formula  space group  case  functional  remark  result
bare tetragonal SrTiO3(001), SrO-ended  -  etch step *OH + *OH → *O + H2O(g) (H2O forming from OH and a neighbouring OH; once the site has reacted with 2 HF), 1.21 nm² cell  transition-state theory on rev-vdW-DF2//r2SCAN+rVV10  not checked against measurements; the initial surface may have a lower form; the products lie above the transition state  log10 of the rate constant of crossing the barrier in s⁻¹ (25 °C) -0.6; log10 of the rate constant of crossing the barrier in s⁻¹ (250 °C) 5.8; log10 of the rate constant of crossing the barrier in s⁻¹ (600 °C) 9.3
gaseous OsOF2  -  name: difluorooxoosmium  ωB97M-V//ωB97X-D3(BJ)  -  Os 5d share of the orbital emptied by vertical ionization 82 %; F 2p share of the orbital emptied by vertical ionization 18 %; root-mean-square radius of the orbital emptied by vertical ionization 1.2 Å
Pca21-phase Hf0.5Zr0.5O2 doped with 12.5% Al and 6.25% Ce (cation-site basis) and containing 3.12% compensating O vacancies (O-site basis)  -  σ = 0, single SQS configuration, Hf13Zr13Al4Ce2O62  r²SCAN  not checked against measurements  lattice constant a 5.269 Å; lattice constant b 5.010 Å; lattice constant c 5.088 Å
Ba2HfO4 in the Ruddlesden-Popper structure  -  (001) film coherently strained by -2% in plane, I4/mmm, undistorted RP cell frame with a ≤ b  DFT-LDA  the same calculation in r2SCAN+rVV10 missed its lab check; r2SCAN+rVV10 missed a lab check of how strain shifts anatase's soft mode  soft-mode frequency along a 115 cm-1; soft-mode frequency along b 115 cm-1; soft-mode frequency along c 144 cm-1; soft-mode share of the ionic permittivity along a 0.37; soft-mode share of the ionic permittivity along b 0.37; soft-mode share of the ionic permittivity along c 0.34
Cl-covered Si0.5Ge0.5(100)-(2×1) in which both atoms of every dimer carry one Cl each  -  reaction Cl* + Si2H6 → H* + SiH2(SiH3)Cl, surface cell area 1.22 nm²  ωB97M-V//r2SCAN+rVV10  not checked against measurements; one random arrangement of the alloy  reaction energy (from the separated reactants to the adsorbed products) -0.36 eV; reaction energy (from the separated reactants to the separated products) -0.02 eV; desorption energy of the gaseous product 0.34 eV
cubic TaC  Fm-3m  N hopping between interstitial positions, at the highest-energy saddle point for 3D diffusion, N coordinated by 4 C and 4 Ta  r²SCAN  -  vibrational energy ħω of N in the fixed host (lower of two modes across the path) 89 meV; vibrational energy ħω of N in the fixed host (higher of two modes across the path) 89 meV
unsupported (100) nanosheet comprising 6 cationic layers of antipolar Pbca-HfO2  -  planes indexed in a 10.0 Å × 5.2 Å × 5.0 Å cell, peroxide-type O adatom coverage of 2 per 26 Å² cell on each face  r2SCAN+rVV10  not checked against measurements  effective coordination number in cation layer 1 (counted from the face with the higher vacuum level) 6.5; effective coordination number in cation layer 2 (counted from the face with the higher vacuum level) 6.7; effective coordination number in cation layer 3 (counted from the face with the higher vacuum level) 6.9; effective coordination number in cation layer 4 (counted from the face with the higher vacuum level) 6.8; effective coordination number in cation layer 5 (counted from the face with the higher vacuum level) 6.5; effective coordination number in cation layer 6 (counted from the face with the higher vacuum level) 7.4
rhombohedral YNi12B6  R-3m  r²SCAN geometry  r²SCAN  -  ballistic conductance per area (across the (0001) plane) 0.584 ×10¹⁵ S/m²; ballistic conductance per area (across the (10-10) plane) 0.525 ×10¹⁵ S/m²; ballistic conductance per area (across the (11-20) plane) 0.516 ×10¹⁵ S/m²; ballistic conductance per area (across the (10-11) plane) 0.548 ×10¹⁵ S/m²
reaction Ru(PhEt)(chd)* → Ru(PhEt)* + chd* on Ru(0001) precovered with 5.0 O per nm²  -  1.59 nm² cell, PhEt: ethylbenzene, chd: 1,3-cyclohexadiene  r2SCAN+rVV10//rev-vdW-DF2  the same calculation in rev-vdW-DF2 missed its lab check on clean surfaces' barriers; DFT didn't follow the whole path  activation barrier from the adsorbed reactant 3.98 eV; energy of the transition state relative to the gas-phase reactant 1.77 eV
MoOCl4 + H2O → Mo(OH)2Cl4 (addition, gas phase)  -  -  transition-state theory with Eckart tunneling on ωB97M-V//ωB97X-D3(BJ)  not checked against measurements; may be far slower at low pressure  log10 of the reaction probability per collision (100 °C, high-pressure limit) -21.4; log10 of the reaction probability per collision (200 °C, high-pressure limit) -17.8; log10 of the reaction probability per collision (300 °C, high-pressure limit) -15.5; log10 of the reaction probability per collision (400 °C, high-pressure limit) -13.8
cubic InSb  F-43m  Ga on In's site at the intrinsic stacking fault on (111), q = 0  r2SCAN (VASP)  -  relaxation volume (far from the fault) -14.7 Å³
amorphous multicomponent oxide with In, Ga and Zn cations in a mole ratio of 3:1:1  -  O atom (neighbours In at 2.01 Å (which has 5 O), In at 2.08 Å (6 O), In at 2.16 Å (5 O); 2.69 Å from the defect) at an O vacancy (charge +2; the missing O was bonded to 2 In and 2 Zn; nearest metals Zn at 2.2 Å, In at 2.4 Å, In at 2.5 Å, Zn at 2.7 Å and Ga at 3.4 Å), spectral broadening 1 eV, measured ZnO peak used as the energy calibration standard  r2SCAN with half a core hole  such values missed their lab check; a learned potential made the glass  onset of the O K-edge absorption (where the cross-section reaches 0.25 Mb) 531.09 eV; centroid of the O K-edge absorption (over 528 to 548 eV) 538.55 eV; peak energy of the O K-edge absorption (1st of 4 peaks) 533.6 eV; peak energy of the O K-edge absorption (2nd of 4 peaks) 537.2 eV; peak energy of the O K-edge absorption (3rd of 4 peaks) 540.0 eV; peak energy of the O K-edge absorption (4th of 4 peaks) 545.6 eV
conversion of Ta(NH2)Cl4* to Ta(HCl)(NH)Cl3* on N-terminated ε-TaN(10-11)  -  -  RPBE//rev-vdW-DF2  this method puts whole depositions too far uphill; a bond is so stretched that an adsorbate may be little more than its pieces  reaction energy (each species adsorbed separately) 1.05 eV
clean Cu(111) surface  -  Zn atom (in C2H5Zn; bonded to C, and to 3 Cu of the surface) of reacted ZnEt2 (split into C2H5Zn (on Cu) and C2H5 (on Cu)), adsorbed at an areal density of 0.67/nm²  PBEsol ΔSCF on r2SCAN+rVV10 geometries  not checked against measurements; other products may be lower  core-level Zn 2p3/2 binding-energy shift (relative to Zn bonded to 2 C in gaseous ZnEt2, after adding the adsorbate-free surface's work function) -2.18 eV
isolated Fe atom on free-standing monolayer 1H-MoS2 with one Re-for-Mo substitution  -  -  rev-vdW-DF2 on r2SCAN+rVV10 geometries  the same calculation in r2SCAN+rVV10 missed its lab check  binding energy (at its deepest site, against the free atom, positive if bound) 2.90 eV; energy relative to the free atom (at the transition state for passing through) -1.05 eV; energy relative to an adatom on the pristine sheet (at its deepest site) -0.61 eV; energy relative to an adatom on the pristine sheet (at the transition state for passing through) 1.24 eV
InN  P63mc  B on In's site at the inversion domain boundary of the type IDB* on (10-10), charge 0  HSE06 on r2SCAN geometries  not checked against measurements  segregation energy (on the site nearest the fault plane, negative if bound) -0.175 eV
GaN (P63mc) at a doping level of 1.2×10²¹ cm⁻³ (2.78% substitution of Ga by Ge)  -  neutral dopants in a periodic supercell, undoped r2SCAN lattice parameters, without SOC  LAK on r2SCAN geometries  the same calculation in HSE06 missed its lab check  calculated change in the band gap on doping (between the host-like band edges) -0.073 eV
gaseous Mo(OSi(NH2)3)Cl4  -  -  ωB97X-D3(BJ)  -  dipole moment 6.10 D
α-cristobalite SiO2(101) with 2.4 OSiMe3 and 2.4 OH per nm²  -  etch step (*O)Si(CH3)3 + HF(g) → (*O)SiF(CH3)2 + CH4(g) (HF replacing CH3), 1.63 nm² cell  transition-state theory on rev-vdW-DF2//r2SCAN+rVV10  r2SCAN+rVV10 missed its lab check on barriers  log10 of the rate of crossing the barrier in s⁻¹ (from the gas at 1 Torr, per free site, 25 °C) -17.9; log10 of the rate of crossing the barrier in s⁻¹ (from the gas at 1 Torr, per free site, 250 °C) -9.2; log10 of the rate of crossing the barrier in s⁻¹ (from the gas at 1 Torr, per free site, 600 °C) -4.5; log10 of the rate constant of crossing the barrier in s⁻¹ (from the adsorbed state, 25 °C) -13.3; log10 of the rate constant of crossing the barrier in s⁻¹ (from the adsorbed state, 250 °C) -2.5; log10 of the rate constant of crossing the barrier in s⁻¹ (from the adsorbed state, 600 °C) 3.2
the gas-phase dissociative electron attachment e⁻ + H3PO4 → PO(OH)2⁻ + OH  -  parent molecule: phosphoric acid  CCSD(T)//ωB97X-D3(BJ)  not checked against measurements  thermochemical threshold energy at 0 K 2.79 eV
bare buckled-dimer Si(100)-p(2×2) surface  -  band of the Si-Cl stretch of Cl bonded to Si (mixed with the motion of the slab's own bonds; one mode per cell) at the reacting site after the step SiMe3Cl → SiMe3* + Cl*, 1.2 nm² surface cell  r2SCAN+rVV10  the product may have lower forms  harmonic wavenumber 512 cm-1; harmonic wavenumber with D in place of H 511 cm-1
aqueous reaction H3PO4 + [SiF3(OB(OH)3)]⁻ → SiF3(OP(O)(OH)2) + [B(OH)4]⁻  -  1 molar in pure water, molecules treated as undissociated, explicit solvent omitted  LC-ωPBE-D3(BJ)/SMD//B3LYP-D4  checked against only a few measurements  Gibbs energy of reaction at 25 °C 49.9 kJ/mol
aqueous reaction SiF3(OSi(OSiH3)3) + H3PO4 → SiF3(OP(O)(OH)2) + Si(OH)(OSiH3)3  -  1 molar in pure water, molecules treated as undissociated, explicit solvent omitted  ωB97M-V/C-PCM//B3LYP-D4  checked against only a few measurements  Gibbs energy of reaction at 25 °C 20.7 kJ/mol
lone Mo ad-atom on Al(111)  -  -  r2SCAN+rVV10  functionals disagree on its spin  distance to the nearest Al atom (at its lowest site) 2.50 Å; height above the clean surface's outermost atom (at its lowest site) 1.77 Å; magnitude of its Hirshfeld spin moment (at its lowest site) 2.77 μB